Relaxed structures from a DFT study of an As vacancy near the interface of HfO2 on Ga-terminated GaAs(001)

They can include metastable forms and reference structures, such as a clean host or a free molecule. Learned potentials proposed many of the starting structures, and made any amorphous part.

A periodic cell (As39Ga48H2Hf38O87, charge -3), relaxed in HSE06:
214
Lattice="11.3358 0 0 0 11.3358 0 0.2078 -0.655 27.7449" pbc="T T T"
Ga 8.272 0.411 0.25
Ga 3.343 10.906 0.227
Ga 5.485 8.35 0.265
Ga 11.035 3.088 0.399
Ga 5.884 2.732 0.459
Ga 2.479 5.582 0.484
Ga 0.379 8.194 0.59
Ga 8.669 5.623 0.78
As 7.165 9.822 1.542
As 4.318 1.328 1.68
As 9.904 1.414 1.761
As 4.174 6.924 1.762
As 1.64 9.885 1.753
As 1.322 4.096 1.923
As 7.113 4.209 1.939
As 10.107 7.074 2.023
Ga 0.112 -0.025 3.14
Ga 5.775 11.219 3.112
Ga 2.897 2.7 3.239
Ga 8.567 8.567 3.198
Ga 8.543 2.774 3.307
Ga 5.653 5.635 3.272
Ga 2.873 8.409 3.258
Ga 0.081 5.584 3.452
As 7.12 1.308 4.628
As 7.137 7.081 4.577
As 4.332 9.861 4.593
As 10.022 9.926 4.596
As 1.438 1.361 4.667
As 4.259 4.196 4.667
As 9.909 4.172 4.724
As 1.516 7.064 4.726
Ga 5.754 8.467 6.046
Ga 2.886 -0.092 6.065
Ga 8.588 -0.054 6.065
Ga 5.726 2.767 6.067
Ga 8.564 5.703 6.101
Ga 11.318 8.415 6.104
Ga 11.368 2.839 6.187
Ga 2.869 5.657 6.194
As 7.196 9.831 7.443
As 4.311 1.343 7.477
As 9.994 1.303 7.505
Ga 1.567 4.148 7.527
As 7.195 4.156 7.486
As 10.144 6.848 7.534
As 4.409 7.042 7.488
As 1.514 9.782 7.498
Ga 8.653 8.328 8.758
Ga 0.111 -0.114 8.914
Ga 5.768 -0.096 8.857
Ga 5.779 5.57 8.915
Ga 2.925 2.788 8.97
Ga 8.686 2.784 8.982
Ga 2.89 8.297 8.985
As 1.417 6.61 10.017
As 10.257 4.304 10.097
As 1.602 1.273 10.332
As 7.217 1.269 10.298
As 7.245 6.999 10.298
As 9.988 9.739 10.262
As 4.396 9.796 10.294
As 4.418 4.119 10.378
Ga 0.124 8.143 11.427
Ga 0.166 2.807 11.571
Ga 8.728 5.506 11.584
Ga 8.547 -0.226 11.745
Ga 3.004 -0.135 11.729
Ga 5.849 2.695 11.728
Ga 2.889 5.552 11.679
Ga 5.829 8.413 11.735
As 1.526 9.592 12.823
As 10.148 1.288 12.892
As 7.269 4.195 13.102
As 10.018 6.949 13.111
As 4.39 6.952 13.07
As 4.423 1.324 13.199
As 1.555 4.06 13.236
As 7.115 9.766 13.347
Ga 11.234 10.821 14.049
Ga 8.664 2.594 14.224
Ga 2.797 8.226 14.359
Ga 5.622 5.395 14.456
Ga 0.305 5.768 14.458
Ga 3.275 2.937 14.637
Ga 8.777 8.44 14.632
Ga 6.046 0.279 14.706
O 7.584 1.296 14.935
O 9.877 9.902 14.96
O 1.645 6.934 15.076
O 4.321 4.329 15.331
H 3.287 9.225 15.494
O 0.638 -0.174 15.743
O 9.111 2.936 16.038
O 3.155 1.974 16.193
O 6.01 5.959 16.196
O 11.151 5.404 16.274
O 8.291 7.718 16.339
O 10.935 8.076 16.516
O 5.886 0.73 16.551
O 5.562 8.973 16.717
Hf 10.529 10.155 16.934
Hf 7.878 1.44 16.998
Hf 1.724 0.868 17.057
Hf 1.393 6.931 17.116
O 3.468 7.16 17.073
O 8.826 -0.205 17.205
O 0.792 2.71 17.193
O 3.403 -0.271 17.325
Hf 10.442 3.8 17.283
Hf 4.259 5.194 17.253
Hf 6.512 7.474 17.408
O 2.228 5.089 17.647
Hf 3.809 9.142 17.654
O 1.718 8.908 17.781
Hf 9.761 7.314 17.912
Hf 4.615 1.402 18.002
O 11.429 0.226 18.206
O 4.099 3.458 18.309
O 9.255 5.292 18.293
O 6.623 2.071 18.573
O 9.225 2.311 18.559
O 5.344 6.114 18.698
O 10.333 9.138 18.743
Hf 1.983 3.525 18.885
O 0.212 6.894 18.886
O 7.926 7.799 18.891
O 2.489 1.524 18.995
O 11.272 3.884 19.201
O 4.912 8.544 19.304
O 4.976 0.184 19.497
Hf 0.918 8.974 19.666
Hf 10.594 1.116 19.828
O 2.527 7.33 20.064
O 2.697 10.105 20.116
Hf 9.614 4.709 20.184
Hf 7.668 2.125 20.289
O 8.828 0.447 20.414
Hf 4.503 6.79 20.526
O 2.267 4.588 20.604
O 0.197 10.741 20.681
O 7.702 4.118 20.843
Hf 7.912 8.065 20.834
Hf 4.82 10.03 20.779
O 0.781 1.89 21.042
O 9.718 2.75 21.068
O 9.243 6.538 21.1
Hf 2.303 0.464 21.163
O 6.751 9.706 21.241
O 5.006 4.794 21.3
O 6.44 6.814 21.324
O 11.125 5.093 21.544
Hf 1.418 6.391 21.485
O 0.452 8.194 21.511
O 9.23 9.39 21.629
O 6.783 1.197 21.822
O 3.489 2.205 21.751
O 4.391 8.342 21.959
O 4.119 -0.08 22.214
Hf 8.046 -0.377 22.259
Hf 3.389 4.096 22.266
Hf 11.243 3.139 22.444
Hf 6.655 4.973 22.427
O 3.192 6.237 22.434
Hf 11.052 9.87 22.622
O 1.577 10.792 22.773
Hf 10.005 6.319 23.098
O 9.864 0.177 23.172
O 1.612 3.897 23.224
O 7.943 6.272 23.34
Hf 4.67 1.476 23.425
O 9.883 4.251 23.537
O 0.654 6.44 23.518
O 6.31 3.064 23.581
O 10.093 8.334 23.737
Hf 4.119 7.658 23.854
O 0.304 1.992 24.022
O 5.529 5.637 24.045
O 7.586 10.269 24.054
O 3.864 3.433 24.224
O 4.316 9.765 24.446
O 2.95 1.134 24.526
O 2.254 8.318 24.527
O 5.997 7.996 24.581
Hf 2.387 10.402 24.707
O 11.473 10.248 24.79
O 5.865 0.722 24.865
Hf 1.882 2.947 25.099
Hf 10.527 0.732 25.153
O 3.31 6.163 25.227
O 9.105 2.175 25.291
Hf 7.09 2.369 25.348
O 9.601 6.285 25.271
Hf 7.369 6.54 25.303
Hf 6.13 9.855 25.301
Hf 1.359 6.592 25.422
O 7.734 4.405 25.511
Hf 9.82 4.255 25.573
O 0.579 4.592 25.567
Hf 9.875 8.824 25.631
Hf 4.71 4.729 25.71
O 7.967 8.366 26.099
O 0.474 1.83 26.458
O 9.523 10.703 26.455
O 5.688 3.097 26.639
O 11.386 7.935 26.551
O 2.47 10.655 26.611
O 3.05 3.918 26.662
O 5.827 6.257 26.697
O 7.292 0.997 27.214
O 5.059 9.293 27.173
H 8.236 5.941 27.451
O 1.727 6.326 27.507
O 10.005 3.764 27.569

A periodic cell (As39Ga48H2Hf38O87, net moment 1 μB), relaxed in HSE06:
214
Lattice="11.3358 0 0 0 11.3358 0 0.2078 -0.655 27.7449" pbc="T T T"
Ga 8.312 0.347 0.247
Ga 5.517 8.283 0.259
Ga 3.372 10.804 0.251
Ga 11.075 3.035 0.382
Ga 5.929 2.671 0.463
Ga 2.514 5.51 0.472
Ga 0.421 8.127 0.599
Ga 8.706 5.548 0.811
As 7.21 9.743 1.539
As 4.356 1.253 1.67
As 9.966 1.343 1.755
As 4.215 6.836 1.772
As 1.706 9.737 1.847
As 1.353 4.037 1.924
As 7.173 4.12 1.995
As 10.164 6.998 2.053
Ga 5.81 11.135 3.072
Ga 0.149 11.221 3.102
Ga 2.937 2.624 3.175
Ga 8.611 8.495 3.179
Ga 8.643 2.685 3.322
Ga 5.686 5.568 3.268
Ga 2.918 8.205 3.359
Ga 0.137 5.519 3.46
As 7.191 1.211 4.586
As 1.495 1.284 4.611
As 4.291 4.088 4.643
As 7.175 7.017 4.582
As 4.371 9.769 4.572
As 10.08 9.839 4.595
As 10.033 4.09 4.785
As 1.606 6.772 4.929
Ga 2.944 -0.139 5.978
Ga 8.638 -0.117 6.028
Ga 5.785 2.668 5.96
Ga 8.525 5.544 6.029
Ga 0.149 8.398 6.037
Ga 5.757 8.392 6.025
Ga 0.23 2.745 6.203
Ga 2.932 5.184 6.455
As 4.296 1.362 7.371
As 9.93 7.049 7.382
As 7.14 9.858 7.413
As 10.014 1.314 7.466
As 7.115 4.15 7.463
As 4.364 6.968 7.469
As 1.508 9.849 7.472
Ga 2.839 3.142 8.356
Ga 5.72 -0.028 8.821
Ga 8.574 2.733 8.839
Ga 2.954 8.426 8.842
Ga 0.106 -0.034 8.91
Ga 5.765 5.627 8.935
Ga 8.535 8.479 8.851
Ga 11.17 5.8 9.008
As 1.631 1.555 10.037
As 4.275 4.155 10.193
As 1.536 6.941 10.235
As 7.156 1.326 10.272
As 9.981 4.164 10.299
As 7.187 7.073 10.318
As 4.358 9.88 10.259
As 9.948 9.863 10.263
Ga 2.954 0.074 11.567
Ga 0.25 2.811 11.594
Ga 5.728 2.775 11.625
Ga 11.341 8.363 11.57
Ga 2.915 5.505 11.716
Ga 8.589 5.66 11.723
Ga 5.759 8.505 11.737
Ga 8.481 -0.133 11.762
As 1.518 9.794 12.783
As 10.102 1.386 12.865
As 4.327 7.024 13.021
As 4.368 1.424 13.13
As 7.146 4.24 13.085
As 1.513 4.146 13.244
As 9.971 7.05 13.165
As 7.056 9.838 13.332
Ga 11.163 10.91 14.047
Ga 8.604 2.671 14.231
Ga 2.779 8.348 14.34
Ga 5.571 5.527 14.471
Ga 0.281 5.875 14.502
Ga 3.264 3.025 14.629
Ga 6.005 0.377 14.651
Ga 8.688 8.534 14.699
O 7.599 1.299 14.887
O 9.819 9.976 14.934
O 1.644 7.034 15.054
O 4.286 4.431 15.293
H 3.353 9.32 15.401
O 0.56 -0.105 15.715
O 9.041 3.006 16.03
O 3.119 2.047 16.14
O 5.948 6.113 16.182
O 11.096 5.466 16.255
O 8.227 7.827 16.374
O 5.823 0.876 16.451
O 10.919 8.148 16.489
O 5.505 9.13 16.844
Hf 10.483 10.207 16.941
Hf 1.659 0.946 17.004
Hf 7.831 1.479 16.999
O 0.776 2.795 17.12
Hf 1.437 7.049 17.127
O 3.323 -0.197 17.154
O 8.765 -0.166 17.183
O 3.497 7.289 17.17
Hf 10.41 3.847 17.276
Hf 4.236 5.274 17.253
Hf 6.401 7.585 17.51
O 2.211 5.167 17.621
O 1.717 9.003 17.799
Hf 4.551 1.387 17.945
Hf 9.742 7.347 17.882
Hf 3.812 9.357 17.89
O 11.381 0.302 18.176
O 4.079 3.485 18.245
O 9.278 5.327 18.306
O 6.55 1.956 18.626
O 9.165 2.35 18.556
O 5.353 6.061 18.716
O 10.309 9.175 18.731
Hf 1.994 3.567 18.837
O 0.221 6.962 18.845
O 2.488 1.551 18.931
O 7.926 7.798 18.91
O 4.901 -0.19 19.161
O 11.268 3.86 19.185
O 5.029 8.441 19.367
Hf 0.885 8.957 19.669
Hf 10.602 1.137 19.844
O 2.54 7.312 20.078
O 2.718 10.064 20.065
Hf 9.625 4.7 20.192
Hf 7.665 2.115 20.289
O 8.844 0.45 20.424
Hf 4.519 6.74 20.544
O 2.286 4.576 20.586
O 0.226 10.738 20.676
O 7.717 4.103 20.842
Hf 4.871 9.974 20.804
Hf 7.922 8.034 20.856
O 0.798 1.862 21.06
O 9.739 2.746 21.077
O 9.263 6.523 21.114
Hf 2.282 0.401 21.184
O 5.031 4.738 21.317
O 6.779 9.687 21.275
O 6.449 6.781 21.359
O 11.15 5.079 21.546
Hf 1.451 6.379 21.508
O 0.454 8.168 21.523
O 9.249 9.377 21.634
O 3.475 2.155 21.747
O 6.754 1.156 21.791
O 4.392 8.328 21.966
O 4.151 -0.091 22.155
Hf 3.395 4.045 22.244
Hf 8.074 -0.387 22.261
Hf 6.679 4.942 22.437
O 3.228 6.201 22.445
Hf 11.266 3.122 22.454
Hf 11.064 9.833 22.638
O 1.615 10.719 22.784
Hf 10.031 6.297 23.105
O 9.891 0.153 23.181
O 1.635 3.878 23.236
O 7.975 6.241 23.349
Hf 4.696 1.44 23.426
O 0.68 6.419 23.54
O 6.352 3.024 23.595
O 9.913 4.232 23.557
O 10.102 8.307 23.749
Hf 4.143 7.627 23.863
O 0.329 1.96 24.027
O 5.576 5.606 24.069
O 7.603 10.261 24.058
O 3.899 3.385 24.212
O 2.975 1.08 24.536
O 4.339 9.754 24.451
O 6.018 7.973 24.589
O 2.294 8.277 24.558
Hf 2.405 10.358 24.747
O 11.496 10.205 24.798
O 5.883 0.702 24.878
Hf 10.549 0.694 25.149
Hf 1.912 2.902 25.094
O 3.348 6.11 25.237
O 9.136 2.144 25.313
O 9.62 6.269 25.3
Hf 7.388 6.513 25.297
Hf 6.16 9.833 25.303
Hf 7.123 2.337 25.351
Hf 1.4 6.543 25.434
O 7.762 4.38 25.534
Hf 9.846 4.232 25.585
O 0.608 4.552 25.592
Hf 4.748 4.678 25.704
Hf 9.905 8.766 25.651
O 7.985 8.339 26.114
O 0.516 1.776 26.461
O 9.563 10.653 26.47
O 11.424 7.886 26.584
O 5.738 3.056 26.673
O 3.091 3.856 26.665
O 5.858 6.211 26.715
O 2.47 10.559 26.668
O 7.322 0.921 27.237
O 5.085 9.228 27.201
H 8.257 5.895 27.535
O 1.78 6.272 27.529
O 10.034 3.706 27.591

A periodic cell (As39Ga48H2Hf38O87, charge -2, net moment 1 μB), relaxed in HSE06:
214
Lattice="11.3358 0 0 0 11.3358 0 0.2078 -0.655 27.7449" pbc="T T T"
Ga 3.351 10.904 0.235
Ga 8.283 0.41 0.254
Ga 5.497 8.346 0.259
Ga 11.039 3.09 0.397
Ga 5.898 2.741 0.474
Ga 2.488 5.585 0.483
Ga 0.392 8.205 0.596
Ga 8.672 5.618 0.794
As 7.176 9.82 1.543
As 4.321 1.337 1.691
As 9.92 1.413 1.77
As 4.191 6.919 1.766
As 1.649 9.895 1.785
As 1.331 4.096 1.921
As 7.127 4.205 1.98
As 10.127 7.065 2.03
Ga 5.785 11.223 3.1
Ga 0.126 0.005 3.175
Ga 2.897 2.706 3.249
Ga 8.587 8.565 3.184
Ga 8.579 2.765 3.327
Ga 5.652 5.638 3.296
Ga 2.893 8.397 3.261
Ga 0.102 5.579 3.454
As 7.133 1.304 4.627
As 7.163 7.082 4.579
As 4.344 9.864 4.587
As 10.037 9.919 4.599
As 1.436 1.419 4.73
As 4.239 4.203 4.704
As 1.549 7.034 4.743
As 9.963 4.159 4.759
Ga 2.883 -0.094 6.04
Ga 5.743 2.776 6.047
Ga 5.782 8.482 6.023
Ga 8.601 -0.059 6.05
Ga 8.578 5.681 6.081
Ga 11.351 8.41 6.078
Ga 2.884 5.646 6.279
Ga 0.061 2.896 6.35
As 4.308 1.352 7.436
As 7.212 9.832 7.439
As 9.988 1.288 7.522
As 7.205 4.152 7.481
As 10.164 6.841 7.504
As 4.452 7.062 7.481
As 1.52 9.782 7.487
Ga 1.262 4.599 7.841
Ga 8.66 8.315 8.771
Ga 0.102 -0.135 8.905
Ga 5.764 -0.095 8.855
Ga 2.93 2.78 8.908
Ga 5.804 5.581 8.899
Ga 2.918 8.31 8.944
Ga 8.666 2.763 8.978
As 1.463 6.602 9.988
As 10.231 4.275 10.096
As 1.575 1.299 10.285
As 7.206 1.26 10.299
As 4.402 4.13 10.325
As 7.246 6.999 10.3
As 9.979 9.734 10.259
As 4.391 9.798 10.284
Ga 11.415 8.112 11.408
Ga 0.151 2.802 11.576
Ga 8.714 5.503 11.587
Ga 2.995 -0.121 11.699
Ga 5.817 2.678 11.708
Ga 2.895 5.524 11.678
Ga 5.822 8.416 11.733
Ga 8.535 -0.232 11.756
As 1.516 9.574 12.77
As 10.144 1.277 12.891
As 4.378 6.949 13.05
As 7.242 4.184 13.079
As 10.008 6.931 13.111
As 4.403 1.319 13.187
As 1.549 4.057 13.222
As 7.105 9.76 13.349
Ga 11.236 10.799 14.039
Ga 8.65 2.589 14.216
Ga 2.789 8.231 14.346
Ga 5.61 5.4 14.451
Ga 0.306 5.763 14.458
Ga 3.267 2.939 14.632
Ga 8.769 8.434 14.641
Ga 6.034 0.277 14.706
O 7.576 1.286 14.918
O 9.876 9.892 14.944
O 1.639 6.941 15.06
O 4.308 4.334 15.315
H 3.282 9.238 15.46
O 0.643 -0.191 15.725
O 9.099 2.938 16.022
O 3.147 1.968 16.172
O 5.994 5.972 16.183
O 11.152 5.391 16.257
O 8.277 7.718 16.335
O 5.878 0.734 16.539
O 10.922 8.068 16.506
O 5.543 8.98 16.726
Hf 10.528 10.149 16.929
Hf 1.72 0.863 17.046
Hf 7.875 1.436 16.991
Hf 1.387 6.934 17.11
O 3.459 7.17 17.07
O 8.823 -0.212 17.182
O 0.789 2.706 17.179
Hf 4.251 5.197 17.248
O 3.4 -0.272 17.312
Hf 10.437 3.791 17.277
Hf 6.495 7.481 17.414
O 2.223 5.091 17.639
Hf 3.798 9.147 17.684
O 1.705 8.912 17.773
Hf 9.752 7.313 17.913
Hf 4.61 1.395 18.002
O 11.424 0.224 18.191
O 4.096 3.455 18.292
O 9.258 5.289 18.286
O 9.228 2.303 18.541
O 6.623 2.059 18.568
O 5.336 6.109 18.691
O 10.329 9.137 18.737
Hf 1.98 3.523 18.877
O 0.208 6.893 18.874
O 7.919 7.798 18.889
O 2.488 1.522 18.982
O 11.272 3.878 19.192
O 4.922 8.534 19.309
O 4.973 0.168 19.485
Hf 0.915 8.968 19.665
Hf 10.599 1.113 19.822
O 2.525 7.326 20.061
O 2.702 10.097 20.101
Hf 9.617 4.709 20.181
Hf 7.671 2.122 20.284
O 8.834 0.445 20.408
Hf 4.503 6.782 20.53
O 2.269 4.583 20.599
O 0.205 10.737 20.675
O 7.706 4.116 20.84
Hf 7.912 8.062 20.835
Hf 4.827 10.026 20.784
O 0.785 1.884 21.041
O 9.723 2.748 21.059
O 9.248 6.538 21.096
Hf 2.302 0.453 21.163
O 6.754 9.703 21.245
O 5.007 4.785 21.3
O 6.44 6.808 21.322
O 11.128 5.089 21.542
Hf 1.422 6.387 21.487
O 0.45 8.187 21.509
O 9.233 9.387 21.629
O 6.789 1.198 21.816
O 3.485 2.194 21.756
O 4.39 8.338 21.959
O 4.123 -0.085 22.214
Hf 8.051 -0.376 22.256
Hf 3.388 4.087 22.262
Hf 11.245 3.134 22.443
Hf 6.657 4.967 22.425
O 3.196 6.231 22.432
Hf 11.054 9.865 22.623
O 1.582 10.781 22.774
Hf 10.009 6.318 23.096
O 9.87 0.176 23.17
O 1.612 3.896 23.224
O 7.947 6.268 23.334
Hf 4.666 1.469 23.434
O 9.889 4.251 23.541
O 0.657 6.437 23.522
O 6.31 3.059 23.589
O 10.095 8.332 23.74
Hf 4.12 7.656 23.854
O 0.306 1.992 24.025
O 5.537 5.635 24.047
O 7.587 10.277 24.053
O 3.864 3.429 24.226
O 2.949 1.128 24.535
O 2.255 8.315 24.531
O 4.316 9.764 24.453
O 6 7.997 24.575
Hf 2.386 10.397 24.716
O 11.473 10.245 24.793
O 5.865 0.722 24.878
Hf 1.882 2.948 25.1
Hf 10.527 0.73 25.15
O 3.314 6.158 25.226
O 9.106 2.175 25.295
O 9.598 6.288 25.276
Hf 7.369 6.541 25.294
Hf 6.135 9.854 25.3
Hf 7.092 2.368 25.354
Hf 1.365 6.592 25.425
O 7.736 4.408 25.516
Hf 9.82 4.256 25.575
O 0.582 4.594 25.578
Hf 9.877 8.819 25.635
Hf 4.715 4.725 25.708
O 7.964 8.368 26.1
O 0.475 1.829 26.461
O 9.527 10.701 26.461
O 11.387 7.933 26.562
O 2.468 10.639 26.625
O 5.699 3.102 26.657
O 3.057 3.919 26.666
O 5.83 6.26 26.696
O 7.302 1.002 27.235
O 5.066 9.294 27.185
H 8.227 5.939 27.482
O 1.748 6.342 27.517
O 10.001 3.76 27.578
